[HSE06 on r2SCAN geometries] amorphous In-Ga oxide (In:Ga = 1:2), H atom (neighbours Ga at 1.62 Å (which has 3 O), In at 2.11 Å (5 O), In at 2.44 Å (5 O); nearest O at 2.58 and 2.73 Å) at an O vacancy holding one H (charge +1; as H on metal; the missing O was bonded to 2 In and 1 Ga; nearest metals Ga at 1.7 Å, In at 2.1 Å, In at 2.3 Å, Ga at 3.4 Å and Ga at 3.5 Å) (remark: such values missed their lab check, which had only other elements; a learned potential made the glass): ²H quadrupole coupling constant C_Q = 0.077 MHz, EFG asymmetry parameter η = 0.31